When PaS2Br2 (space group C2/m) is calculated with r²SCAN+rVV10 shifted to the HSE06 gap, the α_direct at λ = 589 nm is 4.3 per μm.
We ran r²SCAN+U shifted to the HSE06 gap on Na2Ce2Br7 (space group Imm2) and found that its α_direct at λ = 589 nm is 4.8 per μm.
We ran r²SCAN+rVV10 shifted to the HSE06 gap on C13H11ClN2OPt (space group P-1) and found that its α_direct at λ = 589 nm is 5.5 per μm.
When RhRb2Te3O12 (space group R-3m) is calculated with r²SCAN shifted to the HSE06 gap, the α_direct at λ = 589 nm is 7.5 per μm.
We ran r²SCAN+rVV10 shifted to the HSE06 gap on K3Ta2AsSe11 (space group Cc) and found that its α_direct at λ = 589 nm is 7.7 per μm.
When InGa2TiBr6 (space group P-1) is calculated with r²SCAN+U+rVV10 shifted to the HSE06 gap, the α_direct at λ = 589 nm is 14 per μm and the ideal solar cell efficiency η (thickness L = 0.5 μm, direct absorption) is 23.7 %.
We ran r²SCAN shifted to the HSE06 gap on CrMg3N3 (space group P63/mmc) and found that its α_direct at λ = 589 nm is 7.9 per μm.
When Ba2CaCu3F14 (space group C2/c) is calculated with r²SCAN shifted to the HSE06 gap, the α_direct at λ = 589 nm is 62 per μm.
We ran r²SCAN+rVV10 shifted to the HSE06 gap on Pd3AgCl8 (space group C2/m) and found that its α_direct at λ = 589 nm is 25 per μm.
When OsURbO6 (space group Imma) is calculated with r²SCAN shifted to the HSE06 gap, the α_direct at λ = 589 nm is 10 per μm.
When Na4CuAuAs2 (space group C2/m) is calculated with r²SCAN shifted to the HSE06 gap, the α_direct at λ = 589 nm is 22 per μm.
When PtAgCs2O4 (space group Amm2) is calculated with r²SCAN shifted to the HSE06 gap, the α_direct at λ = 589 nm is 14 per μm.
When Tc2CdBa3O9 (space group P-3m1) is calculated with r²SCAN shifted to the HSE06 gap, the α_direct at λ = 589 nm is 47 per μm.
We ran r²SCAN+rVV10 shifted to the HSE06 gap on PdCs2I2Cl4 (space group I4/mmm) and found that its α_direct at λ = 589 nm is 43 per μm.
We ran r²SCAN shifted to the HSE06 gap on Li6Ru2O7 (space group P-1) and found that its α_direct at λ = 589 nm is 35 per μm.
We ran r²SCAN+rVV10 shifted to the HSE06 gap on Ba2LaZnSe5 (space group Cmc21) and found that its α_direct at λ = 589 nm is 18 per μm.
We ran r²SCAN shifted to the HSE06 gap on PdKCsH2 (space group I4mm) and found that its α_direct at λ = 589 nm is 7.5 per μm.
When MgMnVP2O8F2 (space group P-1) is calculated with r²SCAN+U shifted to the HSE06 gap, the α_direct at λ = 589 nm is 13 per μm.
We ran r²SCAN+rVV10 shifted to the HSE06 gap on SnSe (space group Cmcm) and found that its α_direct at λ = 589 nm is 7.5 per μm.
We ran r²SCAN+rVV10 shifted to the HSE06 gap on U2LiNa3Te6 (space group C2/m) and found that its α_direct at λ = 589 nm is 14 per μm.
We ran r²SCAN+U+rVV10 shifted to the HSE06 gap on Tl2MoI4Cl2 (space group P-1) and found that its α_direct at λ = 589 nm is 4.2 per μm.
We ran r²SCAN+rVV10 shifted to the HSE06 gap on UBeBa2S5 (space group Cmc21) and found that its α_direct at λ = 589 nm is 0.00 per μm and its ideal solar cell efficiency η (thickness L = 0.5 μm, direct absorption) is 18.3 %.
When PaS2O8I (space group P-3m1) is calculated with r²SCAN shifted to the HSE06 gap with spin–orbit coupling, the α_direct at λ = 589 nm is 16 per μm.
When Pu2Br2F3 (space group C2/m) is calculated with r²SCAN shifted to the HSE06 gap, the α_direct at λ = 589 nm is 8.1 per μm.